Relaxed structures from a DFT study of these cases:
- a 2-atom Pd cluster on TiN(111), with a full layer of F in the places of the next N
- a single Pd adatom on TiN(111), with a full layer of F in the places of the next N
- a 3-atom Pd cluster on TiN(111), with a full layer of F in the places of the next N
- a 4-atom Pd cluster on TiN(111), with a full layer of F in the places of the next N
- a 5-atom Pd cluster on TiN(111), with a full layer of F in the places of the next N
- a 6-atom Pd cluster on TiN(111), with a full layer of F in the places of the next N

They can include metastable forms and reference structures, such as a clean host or a free molecule. Learned potentials proposed many of the starting structures, and made any amorphous part.

A slab (F12N36O12Pd6Ti48, net moment 2.3 μB), relaxed in r2SCAN+rVV10 with the first 48 atoms held:
114
Lattice="10.3475 0 0 -5.1737 8.9612 0 0 0 27.9" pbc="T T F"
O 1.725 0 2
O 6.898 0 2
O -0.862 1.494 2
O 4.311 1.494 2
O 1.725 2.987 2
O 6.898 2.987 2
O -0.862 4.481 2
O 4.311 4.481 2
O -3.449 5.974 2
O 1.725 5.974 2
O -0.862 7.468 2
O 4.311 7.468 2
Ti 3.449 0 2.95
Ti 8.623 0 2.95
Ti 0.862 1.494 2.95
Ti 6.036 1.494 2.95
Ti -1.725 2.987 2.95
Ti 3.449 2.987 2.95
Ti 0.862 4.481 2.95
Ti 6.036 4.481 2.95
Ti -1.725 5.974 2.95
Ti 3.449 5.974 2.95
Ti -4.312 7.468 2.95
Ti 0.862 7.468 2.95
N 0 0 4.17
N 5.174 0 4.17
N 2.587 1.494 4.17
N 7.761 1.494 4.17
N 0 2.987 4.17
N 5.174 2.987 4.17
N -2.587 4.481 4.17
N 2.587 4.481 4.17
N 0 5.974 4.17
N 5.174 5.974 4.17
N -2.587 7.468 4.17
N 2.587 7.468 4.17
Ti 1.725 0 5.389
Ti 6.898 0 5.389
Ti -0.862 1.494 5.389
Ti 4.311 1.494 5.389
Ti 1.725 2.987 5.389
Ti 6.898 2.987 5.389
Ti -0.862 4.481 5.389
Ti 4.311 4.481 5.389
Ti -3.449 5.974 5.389
Ti 1.725 5.974 5.389
Ti -0.862 7.468 5.389
Ti 4.311 7.468 5.389
N 3.449 0 6.633
N 8.626 0.001 6.623
N 0.861 1.491 6.624
N 6.036 1.496 6.623
N -1.724 2.988 6.634
N 3.452 2.986 6.622
N 0.861 4.485 6.624
N 6.035 4.479 6.623
N -1.721 5.974 6.624
N 3.449 5.974 6.633
N -4.314 7.471 6.623
N 0.86 7.464 6.624
Ti -0.001 0.001 7.87
Ti 5.186 0.001 7.871
Ti 2.581 1.504 7.877
Ti 7.756 1.484 7.88
Ti 0.012 2.989 7.87
Ti 5.174 2.986 7.864
Ti -2.592 4.492 7.874
Ti 2.582 4.469 7.871
Ti -0.002 5.971 7.879
Ti 5.185 5.976 7.879
Ti -2.595 7.456 7.869
Ti 2.581 7.479 7.868
N 6.901 0.006 9.03
N 1.726 2.984 9.034
N 6.895 5.974 9.036
N 1.713 -0.001 9.097
N 4.319 1.505 9.096
N 9.49 1.481 9.101
N 6.889 2.988 9.1
N -0.858 4.492 9.107
N 4.313 4.47 9.094
N 1.712 5.974 9.1
N -0.857 7.457 9.103
N 4.318 7.478 9.099
Ti 3.451 0.004 10.166
Ti 6.06 1.449 10.177
Ti 0.888 1.535 10.174
Ti -1.72 2.981 10.168
Ti 3.399 2.986 10.175
Ti 0.894 4.428 10.176
Ti 6.048 4.523 10.168
Ti -1.786 5.98 10.179
Ti 3.447 5.977 10.169
Ti -4.285 7.425 10.177
Ti 0.9 7.528 10.176
Ti 3.394 8.953 10.18
F 0.012 5.987 11.31
F 0.001 -0.001 11.371
F 7.772 1.51 11.449
F 5.172 2.989 11.371
F 5.15 0.014 11.453
F 2.593 1.479 11.453
F -0.004 2.965 11.492
F 7.724 4.436 11.48
F 2.606 4.495 11.458
F 5.16 5.972 11.453
F 2.6 7.441 11.474
F -2.582 7.506 11.472
Pd 0.359 4.175 13.688
Pd -1.988 5.078 13.715
Pd -1.101 7.492 13.845
Pd 1.282 6.578 13.914
Pd -0.479 5.514 15.741
Pd 0.381 7.975 15.872

A slab (F12N36O12Pd6Ti48, net moment 2.1 μB), relaxed in RPBE with the first 48 atoms held:
114
Lattice="10.3475 0 0 -5.1737 8.9612 0 0 0 27.9" pbc="T T F"
O 1.725 0 2
O 6.898 0 2
O -0.862 1.494 2
O 4.311 1.494 2
O 1.725 2.987 2
O 6.898 2.987 2
O -0.862 4.481 2
O 4.311 4.481 2
O -3.449 5.974 2
O 1.725 5.974 2
O -0.862 7.468 2
O 4.311 7.468 2
Ti 3.449 0 2.95
Ti 8.623 0 2.95
Ti 0.862 1.494 2.95
Ti 6.036 1.494 2.95
Ti -1.725 2.987 2.95
Ti 3.449 2.987 2.95
Ti 0.862 4.481 2.95
Ti 6.036 4.481 2.95
Ti -1.725 5.974 2.95
Ti 3.449 5.974 2.95
Ti -4.312 7.468 2.95
Ti 0.862 7.468 2.95
N 0 0 4.17
N 5.174 0 4.17
N 2.587 1.494 4.17
N 7.761 1.494 4.17
N 0 2.987 4.17
N 5.174 2.987 4.17
N -2.587 4.481 4.17
N 2.587 4.481 4.17
N 0 5.974 4.17
N 5.174 5.974 4.17
N -2.587 7.468 4.17
N 2.587 7.468 4.17
Ti 1.725 0 5.389
Ti 6.898 0 5.389
Ti -0.862 1.494 5.389
Ti 4.311 1.494 5.389
Ti 1.725 2.987 5.389
Ti 6.898 2.987 5.389
Ti -0.862 4.481 5.389
Ti 4.311 4.481 5.389
Ti -3.449 5.974 5.389
Ti 1.725 5.974 5.389
Ti -0.862 7.468 5.389
Ti 4.311 7.468 5.389
N 3.448 0 6.668
N 8.626 0 6.658
N 0.86 1.49 6.658
N 6.034 1.496 6.658
N -1.725 2.987 6.668
N 3.451 2.987 6.658
N 0.86 4.483 6.658
N 6.034 4.478 6.658
N -1.722 5.974 6.658
N 3.448 5.974 6.668
N -4.314 7.471 6.658
N 0.86 7.465 6.658
Ti 5.184 0 7.925
Ti 10.346 0 7.929
Ti 2.579 1.504 7.921
Ti 7.754 1.483 7.921
Ti 0.011 2.987 7.921
Ti 5.173 2.987 7.925
Ti 2.58 4.47 7.925
Ti 7.753 4.491 7.925
Ti -0.001 5.974 7.925
Ti 5.185 5.975 7.921
Ti -2.594 7.457 7.921
Ti 2.58 7.479 7.921
N 6.897 0 9.108
N 1.723 2.987 9.108
N 6.897 5.975 9.108
N 1.712 0 9.179
N 4.316 1.503 9.178
N 9.489 1.484 9.178
N 6.886 2.987 9.178
N -0.859 4.49 9.178
N 4.315 4.472 9.178
N 1.712 5.974 9.178
N -0.858 7.458 9.178
N 4.315 7.477 9.179
Ti 3.447 0 10.269
Ti 8.566 0 10.277
Ti 6.063 1.446 10.275
Ti 0.888 1.542 10.277
Ti 3.392 2.986 10.275
Ti 8.622 2.986 10.268
Ti 0.887 4.432 10.275
Ti 6.06 4.53 10.275
Ti -1.782 5.976 10.275
Ti 3.448 5.975 10.268
Ti 6.062 7.419 10.277
Ti 0.889 7.515 10.275
F -0.001 0 11.521
F 5.171 2.988 11.518
F -0.002 5.974 11.519
F 5.155 0 11.603
F 2.592 1.48 11.605
F 7.766 1.509 11.61
F -0.019 2.988 11.605
F 2.593 4.495 11.604
F 7.766 4.466 11.604
F 5.154 5.973 11.605
F -2.581 7.481 11.605
F 2.593 7.453 11.61
Pd 8.609 1.375 15.34
Pd 3.436 7.653 15.335
Pd 0.542 0.034 15.768
Pd 7.441 0.029 17.341
Pd -0.627 1.368 17.777
Pd 4.548 7.651 17.771

A slab (F12N36O12Pd6Ti48, net moment 2 μB), relaxed in PBEsol with the first 48 atoms held:
114
Lattice="10.3475 0 0 -5.1737 8.9612 0 0 0 27.9" pbc="T T F"
O 1.725 0 2
O 6.898 0 2
O -0.862 1.494 2
O 4.311 1.494 2
O 1.725 2.987 2
O 6.898 2.987 2
O -0.862 4.481 2
O 4.311 4.481 2
O -3.449 5.974 2
O 1.725 5.974 2
O -0.862 7.468 2
O 4.311 7.468 2
Ti 3.449 0 2.95
Ti 8.623 0 2.95
Ti 0.862 1.494 2.95
Ti 6.036 1.494 2.95
Ti -1.725 2.987 2.95
Ti 3.449 2.987 2.95
Ti 0.862 4.481 2.95
Ti 6.036 4.481 2.95
Ti -1.725 5.974 2.95
Ti 3.449 5.974 2.95
Ti -4.312 7.468 2.95
Ti 0.862 7.468 2.95
N 0 0 4.17
N 5.174 0 4.17
N 2.587 1.494 4.17
N 7.761 1.494 4.17
N 0 2.987 4.17
N 5.174 2.987 4.17
N -2.587 4.481 4.17
N 2.587 4.481 4.17
N 0 5.974 4.17
N 5.174 5.974 4.17
N -2.587 7.468 4.17
N 2.587 7.468 4.17
Ti 1.725 0 5.389
Ti 6.898 0 5.389
Ti -0.862 1.494 5.389
Ti 4.311 1.494 5.389
Ti 1.725 2.987 5.389
Ti 6.898 2.987 5.389
Ti -0.862 4.481 5.389
Ti 4.311 4.481 5.389
Ti -3.449 5.974 5.389
Ti 1.725 5.974 5.389
Ti -0.862 7.468 5.389
Ti 4.311 7.468 5.389
N 3.45 0 6.616
N 8.624 0 6.613
N 0.861 1.491 6.613
N 6.036 1.495 6.612
N -1.725 2.987 6.616
N 3.45 2.987 6.611
N 0.861 4.481 6.612
N 6.035 4.48 6.612
N -1.724 5.974 6.611
N 3.448 5.975 6.616
N -4.312 7.47 6.613
N 0.862 7.466 6.612
Ti 2.584 1.499 7.849
Ti 0.005 2.985 7.85
Ti 5.173 2.988 7.848
Ti -2.59 4.487 7.849
Ti 2.583 4.475 7.849
Ti -0.001 5.973 7.848
Ti 5.178 5.976 7.85
Ti -2.589 7.463 7.849
Ti 5.182 0 7.851
Ti 10.345 0 7.854
Ti 7.758 1.486 7.851
Ti 2.585 7.475 7.851
N 6.901 0 9.04
N 1.725 2.988 9.03
N -3.449 5.974 9.03
N 1.719 0 9.06
N 4.312 1.498 9.055
N 9.485 1.487 9.066
N 6.894 2.987 9.059
N -0.86 4.487 9.054
N 4.314 4.475 9.054
N 1.72 5.975 9.06
N -0.862 7.463 9.055
N 4.311 7.474 9.066
Ti 3.45 0 10.125
Ti 8.601 0 10.133
Ti 0.877 1.52 10.125
Ti 6.036 1.476 10.123
Ti -1.72 2.998 10.121
Ti 3.427 2.987 10.127
Ti 0.872 4.46 10.126
Ti 6.045 4.501 10.126
Ti -1.747 5.975 10.127
Ti 3.454 5.964 10.121
Ti -4.296 7.442 10.125
Ti 0.862 7.486 10.123
F 0.025 0 11.39
F 5.169 0 11.393
F 2.588 1.489 11.392
F 7.743 1.532 11.42
F -0.006 2.988 11.394
F 5.175 2.987 11.361
F 2.588 4.486 11.392
F 7.761 4.476 11.392
F 0.001 5.974 11.361
F 5.168 5.974 11.394
F 2.57 7.43 11.42
F -2.586 7.473 11.392
Pd 7.822 1.305 13.876
Pd 2.652 7.655 13.876
Pd 10.075 0.002 13.965
Pd 1.828 8.959 15.964
Pd 9.243 1.301 16.06
Pd 4.072 7.662 16.06
